First-principles data

| Crystal | Symmetry | Case | Theory | Remark | a_iso(²⁷Al) [MHz] | Axial part b of the aluminum-27 hyperfine interaction (A∥ = A_iso + 2b) [MHz] |
|---|---|---|---|---|---|---|
| wurtzite AlN | P63mc | Mg on Al's site next to Zn on Al's site, charge -1, spin 1/2, about Cs symmetry, nucleus: Al with 4 N at 1.86 to 1.90 Å, 1.86 Å from the atom with the most spin, mean of 2 alike | DD-PBE0 on HSE06 geometries | the isotropic part lacks core polarization | -24.3 | 0.70 |